Simulation summary

Ti₂LaSrO₆ (Pmn2₁, orthorhombic), O-site N (site 3 of 4), 1/24 substitution by DFT (PBEsol) => energy of substitution 2.87 eV